DFT results

[DD-PBE0 on HSE06 geometries] 4H-SiC, N–vacancy complex (N(C)–Vac(Si)), 4H structure, spin-1 center with net charge -1, h site of the C sublattice and k site of the Si sublattice, roughly Cs symmetry (remark: such values missed their lab check; not corrected for spin contamination): spin-spin contribution to the zero-field splitting D = 1814 MHz, magnitude of the zero-field splitting parameter E (spin-spin contribution only) = 188 MHz
[CCSD(T)//ωB97X-D3(BJ)] the gas-phase dissociative electron attachment e⁻ + ZnH(SiH3) → ZnH + SiH3⁻ (remark: not checked against measurements): minimum energy thermochemically required for the reaction at 0 K = 1.62 eV
[PBEsol ΔSCF on r2SCAN+rVV10 geometries] pristine p(2×2)-reconstructed Si(100) with buckled dimers, surface Si atom (bonded to 2 Si, and to P of the adsorbate; 0.4 Å below the adsorbate-free surface's top heavy atom) beside reacted PCl3 (split into P (on Si) and 3 × Cl (on Si)), adsorbate coverage of 0.85 per nm² (remark: its lab check passed, but had no case like this; other products may be lower): Si 2p3/2 BE (vs. E_vac of the adsorbate-free surface, one-point calibration to experiment) = 104.52 eV, Si 2p3/2 binding energy shift relative to the substrate peak = 0.18 eV
[HSE06 + transition-state theory with a kT/h prefactor] an O vacancy near the interface of SiO2 on Si(001), 1.3 Å into the amorphous SiO2 from interface 1, total charge +1, reaction: Si-H-Si → Si-Si + H on a nearby anion (remark: one path at one site in one model; not checked against measurements): log10(kf/s⁻¹) with zero-point energy correction at 125 °C = -14.8, log10(kf/s⁻¹) with zero-point energy correction at 400 °C = -3.3
[rev-vdW-DF2//r2SCAN+rVV10] β-Si3N4(0001) surface with 6.0 NH2 groups and 6.0 NH groups per nm², etch step (*N)2(*NH)Si(OCH3) + HF(g) → (*N)2SiF(OCH3)···*NH2 (HF adding across the Si-N back bond (to *NH)), supercell cross-section 1.50 nm² (remark: r2SCAN+rVV10 missed its lab check on barriers): forward barrier from the adsorbed state = 1.32 eV, saddle-point energy relative to the separated-reactant asymptote = 0.61 eV, reverse barrier = 0.27 eV
[ωB97M-V/SMD//B3LYP-D4 with no outer waters] aqueous species VCl2(OH)(H2O)3⁺, doublet state, octahedral geometry: lowest V–Cl Wiberg bond index = 0.67, highest vanadium–chlorine Wiberg bond order = 0.69, V-OH bond order (Wiberg) = 1.38, lowest V–O(H2O) WBI = 0.30, largest V–water Wiberg bond order = 0.42
[rev-vdW-DF2] reaction MoO2Br2(g) + 1/2 chd(g) → Mo(s) + 1/3 C6H6(g) + CO2(g) + 2 HBr(g), chd: 1,3-cyclohexadiene (remark: this method missed its lab check, putting depositions too far uphill): ΔE_elec of reaction = 1.46 eV, free energy of reaction, ΔGr, at 200 °C and a partial pressure of 1 bar for each gas = 0.19 eV, free energy of reaction, ΔGr, at 300 °C and a partial pressure of 1 bar for each gas = -0.04 eV, free energy of reaction, ΔGr, at 400 °C and a partial pressure of 1 bar for each gas = -0.26 eV
[RPBE on rescaled r2SCAN geometries] V2AlC [P6_3/mmc, No. 194], neutral vanadium vacancy defect, μ_V taken from the elemental phase (remark: not checked against measurements): ΔEf = 3.54 eV
[transition-state theory on r2SCAN+rVV10 (no better than guessing on published processes)] clean copper (111) versus OH-terminated amorphous SiO2 (4.1 OH/nm²), initial uptake of methoxo(methyl)bis(methylcyclopentadienyl)hafnium after the inhibitor aniline (100 Pa; a full layer wherever it stays), precursor supplied at 10 Pa (remark: this method missed its lab check on sticking probabilities; first steps on ideal surfaces, not a film's selectivity; one patch of a glass that a learned potential made; the limits are for a further step that takes 1 s or no time; the reference surface relaxed to a lower form; the slab has a lower form; this approach missed its lab check on selectivity; uptake on Cu(111) may be too low): log10 uptake-rate ratio, Cu(111) over SiO2, at 350 °C (lower bound) = -4.3, upper estimate of log10 of the uptake rate on Cu(111) relative to SiO2 at 350 °C = 0.0
[r2SCAN-D4//ωB97X-D3(BJ)] gas-phase formation of BCl2I and SiH2ClI from BCl3 and SiH2I2 via ligand exchange (remark: not checked against measurements): ΔHr(T = 298 K) = 14.4 kJ mol⁻¹
[r2SCAN-D4//ωB97X-D3(BJ)] gaseous ZrFCl⁻, doublet, anion of: chlorofluorozirconium (remark: a ground state's spin is unsure): quartet-state electronic energy with respect to the doublet state = -0.04 eV
[CCSD(T)//ωB97X-D3(BJ)] gas-phase negative ion formation via e⁻ + TaHF → TaF + H⁻ (remark: not checked against measurements; a ground state's spin is unsure; spin-contaminated): minimum energy thermochemically required for the reaction at 0 K = 1.93 eV
[optB88-vdW//rev-vdW-DF2] reaction Si(CH3)3(N(C(CH3)(NCH3))(CH3))* → Me-amd* + Si(CH3)3* on Ru(0001), Me-amd: N,N'-dimethylacetamidinate (remark: the same calculation in rev-vdW-DF2 missed its lab check): forward barrier Ea,fwd, referenced to the adsorbed reactant = 0.88 eV, ETS relative to the gas-phase reactant = -1.17 eV
[rev-vdW-DF2] bare Cu(100), ordered monolayer of the alkyne C10H18 (R-C≡CH → RCC* + ½ H2, R = octyl), 4.51 molecules per nm², 2 per cell: no. of gauche bonds in tails = 0 per cell, average number of bonds to the surface = 6 per molecule, average C(molecule)–Cu(surface) bond distance = 2.16 Å
[ωB97M-V//ωB97X-D3(BJ)] gas-phase dissociative electron attachment e⁻ + AuMe(NH3) → Au(NH3) + CH3⁻ (remark: not checked against measurements): minimum energy thermochemically required for the reaction at 0 K = 3.26 eV
[PBE0-D3(BJ)//ωB97X-D3(BJ)] fragmentation of a free Hf(SH) molecule into Hf⁺ + SH⁻ by inelastic electron scattering (remark: not checked against measurements; an atom's spin-orbit lowering may be too small; the neutral has a lower form): minimum energy thermochemically required for the reaction at 0 K = 8.17 eV